First-principles data

At the r2SCAN level, a Ga atom (neighbours O at 1.83, 1.86 and 1.87 Å; H at 1.60 Å; nearest metal In at 3.25 Å; 1.6 Å from the defect) at an O vacancy holding one H (charge -1; as H on metal; the missing O was bonded to 2 In, 1 Ga and 1 Zn; nearest metals Zn at 1.8 Å, In at 1.8 Å, Ga at 1.9 Å, In at 2.7 Å and Ga at 3.3 Å) in amorphous InGaZnO4 quenched at 270 K/ps (remark: not checked against measurements; a learned potential made the glass; it may ionize in a larger cell; metals trap two of the electrons, and in HSE06 such forms are almost never as stable as charge +1; includes a lasting rearrangement of the glass; without the cell's charged background, about 0.2 eV higher per unit of positive charge; with the core hole its sign may differ) shows a Ga 1s binding energy shift in the initial-state approximation, relative to the Ga mean in the pristine film of 0.29 eV and an initial-state Ga 1s core-level binding energy shift relative to the same atom in the defect-free structure of 0.13 eV. According to r2SCAN-D4//ωB97X-D3(BJ), the gas-phase dissociation Ru(OMe)3 → Ru(OMe)2 + OCH3 (remark: not checked against measurements) has a BDE(0 K) of 2.89 eV. According to HSE06 on r2SCAN geometries, an extra Mg atom in amorphous Si3N4 (mean over cells' lowest sites) (remark: not checked against measurements; a learned potential made the glass; the guest binds to a flaw of the glass in some cells; a charge between them is left out, as it didn't stay on the guest) has a (2+/0) transition level above the valence band of 1.93 eV. According to transition-state theory on optB88-vdW//r2SCAN+rVV10, the reaction [C6H6N]* + MoCp2H2 → H* + [C6H6N]MoH(C5H5)2 (MoCp2H2 = bis(cyclopentadienyl)dihydridomolybdenum) at a full inhibitor layer of aniline (bound by aniline + OH* → C6H6N* + H2O; 4.5 per nm²), less one molecule per cell, on amorphous Al2O3 surface with an OH density of 7.2 nm⁻² (A = 1.11 nm², P = 10 Pa) (remark: not checked against measurements; from a constrained structure, not a true saddle; one patch of a glass that a learned potential made; the slab has a lower form; with estimated vibrations) has a lg(r_net / s⁻¹) per site, competing pathways excluded, T = 150 °C of -25.0, a lg(r_net / s⁻¹) per site, competing pathways excluded, T = 250 °C of -20.4 and a lg(r_net / s⁻¹) per site, competing pathways excluded, T = 350 °C of -17.2. According to optB88-vdW//rev-vdW-DF2, a chemisorbed O atom on cyclopentadienyl-modified Rh(211) (1.7 ligands/nm²) (1.78 nm² of surface per periodic cell) (remark: the same calculation in rev-vdW-DF2 missed its lab check on clean surfaces; the search may have missed a lower arrangement of the layer) has a reaction energy of formation from gaseous H2O and gaseous H2 of -0.05 eV. At the PBEsol on HSE06 geometries level, Fe on Si's site in 4H-SiC [P63mc] (4H polytype, charge -2, spin 2, on the hexagonal site of Si, about Cs symmetry, nucleus: Fe with 4 C at 2.04 to 2.05 Å, part of the defect and with the most spin) (remark: transition-metal guests' couplings missed their lab check; sensitive to the k-mesh; the orbital term is left out, and may be large) shows an isotropic component of the ⁵⁷Fe A tensor of -7.84 MHz and an anisotropic ⁵⁷Fe hyperfine coupling constant b (A∥ = a + 2b) of 4.31 MHz. At the RPBE ΔSCF on r2SCAN+rVV10 geometries level, a surface Mo atom (bonded to 10 Mo, and to C of the adsorbate; 0.2 Å above the adsorbate-free surface's top heavy atom) beside reacted thiophene (rearranged) on bare Mo(110) (coverage 0.89 per nm²) (remark: its lab check passed, but had no case like this; other products may be lower) shows a binding energy of the Mo 3d5/2 photoemission line (zero at the Fermi level, calibrated using one measured line) of 227.84 eV and a ΔBE(Mo 3d5/2) vs. the substrate peak of -0.06 eV. At the harmonic transition-state theory on optB88-vdW//rev-vdW-DF2 level, CH3NH2* → CH3* + NH2* on Al-terminated Al3Ta(110) (remark: the same calculation in rev-vdW-DF2 missed its lab check on barriers) shows a log10 of the forward rate constant in s⁻¹ at 200 °C of -3.3, a log10 of the forward rate constant in s⁻¹ at 300 °C of -0.2, a log10 of the forward rate constant in s⁻¹ at 400 °C of 2.0, a log10 k_b (s⁻¹ per site, unit coverages) at 300 °C of -9.9 and a log10 of the reaction probability per incident gas molecule at 300 °C of -7.7. At the DLPNO-CCSD(T)/CBS//B3LYP-D4 plus ωB97M-V/SMD solvation with no outer waters and a literature proton hydration energy level, the reaction [Pt(OH)3(H2O)3]⁺(aq) ⇌ [Pt(OH)4(H2O)2](aq) + H⁺(aq) (remark: the same calculation in ωB97M-V/SMD missed its lab check; the method's mean absolute error on like measurements is 4.4 log units) shows a pK_a at 25 °C of 2.2. According to RPBE//rev-vdW-DF2, the elementary step Si2H6* + Cl* → SiH3SiH2* + HCl* on Cu(111) (remark: an adsorbate has partly split) has a transition-state energy relative to the separately adsorbed reactants of 1.06 eV. At the RPBE//rev-vdW-DF2 level, the reaction SiH2Cl2* → SiH2Cl* + Cl* on Si-terminated ZrSi2(021) (axes c < a < b) (remark: not checked against measurements) shows a ΔE_rxn (species adsorbed separately) of -1.26 eV. According to ωB97M-V/C-PCM//B3LYP-D4, hydrolytic cleavage of the gallium–arsenic bond of the GaAs model compound Ga(OH)2(H2O)-AsH2 by H2O in an aqueous medium (1 further explicit water, in pure water, hydrolysis) (remark: this method missed its lab check; the change with temperature is unreliable; the metal has fewer neighbors than in many solids, so may react far more easily than its film; the metal may hold too few waters; ωB97M-V's barriers on metals are below measured ones) has a log10 of the Eyring rate constant per bond (s⁻¹) in pure water at 80 °C of -1.3 and a log10 of the Eyring rate constant per bond (s⁻¹) in pure water at 160 °C of -0.1. At the ωB97M(2)//PBE0-D3(BJ) level, the gas-phase reaction Pt(CO)3(NH3) → Pt(CO)2(NH3) + CO (remark: not checked against measurements) shows a DH_298 (bond dissociation enthalpy) of 63.7 kJ/mol. According to B3LYP-D4/C-PCM with no outer waters, [Ni(C6H4O2)(H2O)4] dissolved in water (octahedral, triplet, ligand bound by 2 phenolic O; ligand, in any protonation state: catecholate) (remark: a structure keeps a stray imaginary mode) has a maximum harmonic frequency ω_max of 3831 cm-1. According to r2SCAN+rVV10, PhSH adsorbed on bare Cu2O(111) (0.81 intact molecules per nm²) has an adsorption-induced deformation energy of the surface of 0.38 eV, a deformation energy of the adsorbate of 0.02 eV, an adsorbate-slab interaction energy, excluding deformation energies of -2.20 eV and a dispersion component of the adsorption energy from the nonlocal correlation functional of -0.51 eV. At the r2SCAN level, a Ga atom (bonded to 4 O; 2.81 Å from the defect) at interstitial H (charge +1; as a hydroxyl; nearest metals Zn at 2.4 Å, Zn at 2.5 Å, Zn at 2.5 Å, Zn at 2.6 Å and Ga at 2.8 Å) in In-Ga-Zn oxide (amorphous, 1:3:6 metal atomic ratio) (remark: such values missed their lab check; a learned potential made the glass) shows a ⁷¹Ga NMR quadrupolar coupling parameter C_Q of 20.2 MHz and a η (EFG) of 0.52.